germanium, cadmium at a substitutional site (CdGe), at the measured lattice, charge 0, spin 1, about C3v symmetry, nucleus: Ge with 4 Ge at 2.44 to 2.46 Å, 2.44 Å from the atom with the most spin, mean of 6 alike by HSE06 (remark: probably depends on the cell's size; sensitive to the k-mesh; the isotropic part lacks core polarization) -> isotropic ⁷³Ge hyperfine coupling a 0.28 MHz, axial ⁷³Ge hyperfine coupling b (A∥ = a + 2b) -0.99 MHz
zinc-blende Si$_{0.5}$Ge$_{0.5}$, silicon-site iron (FeSi), an ordered alloy, charge 0, spin 2, about C3v symmetry, nucleus: Ge with 3 Si at 2.38 to 2.41 Å and 1 Fe at 2.43 Å, 2.43 Å from the atom with the most spin, mean of 3 alike by r2SCAN on HSE06 geometries (remark: a mean over unlike nuclei or directions; the isotropic part lacks core polarization) -> isotropic ⁷³Ge hyperfine coupling a -5.82 MHz, axial ⁷³Ge hyperfine coupling b (A∥ = a + 2b) -1.07 MHz